We ran r²SCAN+rVV10 on Cs₂NaCrBr₆ (space group P3̄m1) and found that its largest atomic moment is 2.87 μB, its magnetisation is 0.00 T and its lead of parallel spins over the best other order is -2 meV per magnetic atom.
When Rb2PtC4 (space group P-3m1) is calculated with r²SCAN+rVV10, the shear modulus is 17 GPa and the Young's modulus is 45 GPa.
When LiF·2H2O (space group C2) is calculated with r²SCAN+rVV10, the net magnetic moment is 0.00 μB per atom.
When InSe (space group I4/mmm) is calculated with HSE06, the computed least direct gap is 1.37 eV. In experiments on InSe (layered), the smallest direct gap is 1.42 eV (optical).
We ran r²SCAN+rVV10 on IrAs (space group Pnma) and found that its volume is 15.8 Å³ per atom.
We ran r2SCAN on PbZn₄HfO₈ (space group C2/m) and found that its bulk modulus is 155 GPa.
When K4FeTe3O12 (space group R3m) is calculated with r2SCAN, the formation energy is -1.46 eV per atom.
When MnNi₂Cu (space group I4/mmm) is calculated with PBE, the volume is 11.6 Å³ per atom.
We ran r2SCAN on CsPdPb (space group P4/nmm) and found that its net magnetic moment is 0.00 μB per atom.
We ran PBE+U on Ba₂MnFeO₅ (space group Aem2) and found that its net magnetic moment is 0.00 μB per atom.
We ran r²SCAN+U on Li₂MnFeO₄ (space group P1̄) and found that its density is 4.37 g/cm³.
When CaAl₂SiO₆ (space group C2) is calculated with r2SCAN, the density is 3.44 g/cm³, the energy above competing phases is 20 meV/atom and the cohesive energy is 6.39 eV/atom. In the lab, CaAl2SiO6 (phase not stated) shows a density of 3.438 g/cm³ (298 K).